Simulation summary

Compound  System  Functional  Remark  Principal ²⁹Si hyperfine value (smallest in size) [MHz]  Principal ²⁹Si hyperfine value (middle in size) [MHz]  Principal ²⁹Si hyperfine value (largest in size) [MHz]
silicon-I  Mo_i, charge +1, spin 1/2, about C3v symmetry, nucleus: Si with 4 Si at 2.34 to 2.39 Å and 1 Mo at 2.49 Å, 2.49 Å from the atom with the most spin  HSE06  sensitive to the k-mesh; rough, as it's sensitive to the k-mesh; the isotropic part lacks core polarization  45.1  47.1  47.1